Computed values

optB88-vdW//rev-vdW-DF2 predicts that CH₃CH₂I(ads) → CH₃CHI(ads) + H(ads) on Ru(0001) at an I precoverage of 4.9 nm⁻² (surface cell area 1.02 nm²) (remark: the same calculation in rev-vdW-DF2 missed its lab check on clean surfaces' barriers; the clean surface's value is doubtful) has an energy of the transition state less that on the clean surface, both relative to the gas of 1.55 eV. r²SCAN+rVV10//rev-vdW-DF2 gives the surface reaction CH₃CH(CH₃)OH(ad) → CH₃CH(CH₃)O(ad) + H(ad) on ethylbenzene-modified Mo(110) (1.7 molecules nm⁻²) (1.75 nm² cell, PhEt: ethylbenzene) (remark: the same calculation in rev-vdW-DF2 missed its lab check on clean surfaces' barriers; the search may have missed a lower arrangement of the layer; the clean surface's cell may differ in width) an energy of the transition state less that on the clean surface, both relative to the gas of 0.23 eV.